Simulation summary

| Formula | Case | Theory | Remark | Thermochemical threshold at 0 K [eV] |
|---|---|---|---|---|
| gas-phase dissociative electron attachment e⁻ + Ti(NMe2)(OH)3 → Ti(NMe2)(OH)2⁻ + OH | - | r²SCAN-D4//ωB97X-D3(BJ) | not checked against measurements; a ground state's spin is unsure | 4.67 |
| gas-phase dissociative electron attachment e⁻ + CpH → Cp + H⁻ | parent molecule: cyclopentadiene | PBE0-D3(BJ)//ωB97X-D3(BJ) | not checked against measurements | 2.73 |
| gas-phase ion-pair formation e⁻ + Hdmamp → CH2NMe2⁺ + (CH3)2COH⁻ + e⁻ | parent molecule: 1-dimethylamino-2-methyl-2-propanol | ωB97M-V//ωB97X-D3(BJ) | not checked against measurements | 8.84 |
| gas-phase dissociative electron attachment e⁻ + GaMe(SMe) → Ga(SMe) + CH3⁻ | - | B2GP-PLYP-D3(BJ)//ωB97X-D3(BJ) | not checked against measurements | 1.21 |
| gas-phase dissociative electron attachment e⁻ + Sn(NMe2) → Sn⁻ + NMe2 | - | CCSD(T)//ωB97X-D3(BJ) | not checked against measurements | 1.34 |
| the gas-phase dissociative ionization e⁻ + n-C4F9 → 1-C4F8⁺ + F + 2 e⁻ | parent molecule: nonafluorobutyl radical | r²SCAN-D4//ωB97X-D3(BJ) | not checked against measurements | 12.65 |
| the gas-phase dissociative ionization e⁻ + NiCl2(AsH3) → NiCl2⁺ + AsH3 + 2 e⁻ | - | ωB97M-V//ωB97X-D3(BJ) | not checked against measurements; a ground state's spin is unsure; spin-contaminated | 12.00 |
| the gas-phase dissociative ionization e⁻ + Ru(chd)(CO)3 → Ru(CO)3⁺ + chd + 2 e⁻ | chd: 1,3-cyclohexadiene | r²SCAN-D4//ωB97X-D3(BJ) | not checked against measurements | 10.47 |
| gas-phase dissociative electron attachment e⁻ + ZrCl2(OiPr) → ZrCl2⁻ + OiPr | - | r²SCAN-D4//ωB97X-D3(BJ) | not checked against measurements | 3.87 |
| the gas-phase dissociative ionization e⁻ + MoBr4 → MoBr3⁺ + Br + 2 e⁻ | - | PBE0-D3(BJ)//ωB97X-D3(BJ) | not checked against measurements | 11.53 |
| gas-phase ion-pair formation e⁻ + BMe2(OH) → BMe(OH)⁺ + CH3⁻ + e⁻ | - | ωB97M-V//ωB97X-D3(BJ) | not checked against measurements | 10.45 |
| gas-phase dissociative ionization e⁻ + SiHEt2 → SiEt2⁺ + H + 2 e⁻ | - | ωB97M-V//ωB97X-D3(BJ) | not checked against measurements | 10.21 |
| gas-phase dissociative ionization e⁻ + Mo(EtCp)2H → Mo(EtCp)2⁺ + H + 2 e⁻ | - | B2GP-PLYP-D3(BJ)//ωB97X-D3(BJ) | not checked against measurements | 8.42 |
| dissociative electron ionisation of isolated Si(CF₃)Cl to Si(CF₃)⁺ + Cl + 2e⁻ (cation rearranged) | - | r²SCAN-D4//ωB97X-D3(BJ) | not checked against measurements | 11.22 |
| dissociative attachment process e + NbF₅(C₂H₄) → F + NbF₄(C₂H₄)⁻ in the gas phase | - | ωB97M-V//ωB97X-D3(BJ) | not checked against measurements | 2.66 |
| dissociative electron ionisation of an isolated TaHF₂ molecule giving neutral TaHF, F⁺ and 2 outgoing electrons | - | r²SCAN-D4//ωB97X-D3(BJ) | not checked against measurements; a ground state's spin is unsure | 24.51 |